Simulation summary

Calculations on amorphous 71SiO$_{2}$–18.1Al$_{2}$O$_{3}$–11Y$_{2}$O$_{3}$ (mol%) with r2SCAN with HSE06's shift (remark: a learned potential made the glass) yield a calculated Tauc gap of 6.48 eV and an index of refraction at 633 nm of 1.616. With r2SCAN+rVV10, we obtain for a-Si$_{0.78}$B$_{0.22}$O$_{0.42}$N$_{0.98}$ (remark: a learned potential made the glass) a dens. of 2.765 g/cm3, an elastic modulus of 190 GPa, an average cation coordination of 3.83, a bond length (mean) of 1.667 angstrom and a formation energy of -1.50 eV/atom. With r2SCAN with HSE06's shift, we obtain for a-Ga$_{21}$Te$_{79}$ (remark: a learned potential made the glass) an index of refraction at 1550 nm of 4.154. With a learned potential, we obtain for amorphous Al40.5Si37.5Ta12Y10 oxynitride with 20% N a dens. of 3.804 g/cm3, a number of atoms per unit volume of 77.93 atoms/nm³ and a mean coordination of the cations of 4.54. With r2SCAN+rVV10, we obtain for a-As$_{17}$Se$_{63}$S$_{20}$ (remark: a learned potential made the glass) a dens. of 3.883 g/cm3, an elastic modulus of 12.9 GPa, an average coordination number of 2.17, a bond length (mean) of 2.335 angstrom and a formation energy of 0.0418 eV/atom. With r2SCAN+rVV10, we obtain for a-Si$_{70}$N$_{30}$ (mass density 2.320 g cm⁻³) (remark: a learned potential made the glass) an elastic modulus of 131 GPa, an average coordination number of 3.70, a bond length (mean) of 2.092 angstrom, a formation energy of -0.343 eV/atom and a pressure (p) of -4.6 GPa. Calculations on amorphous 61SiO$_{2}$–19.3CaO–7Al$_{2}$O$_{3}$–12.8GeO$_{2}$ (mol%) with r2SCAN+rVV10 (remark: a learned potential made the glass) yield a dens. of 2.711 g/cm3, an elastic modulus of 65.8 GPa, an average cation coordination of 4.40, a bond length (mean) of 1.856 angstrom and a formation energy of -2.92 eV/atom. With r2SCAN+rVV10, we obtain for a-P$_{11}$Se$_{62}$S$_{27}$ (remark: a learned potential made the glass) a dens. of 3.409 g/cm3, an elastic modulus of 11.3 GPa, an average coordination number of 2.11, a bond length (mean) of 2.257 angstrom and a formation energy of 0.0503 eV/atom.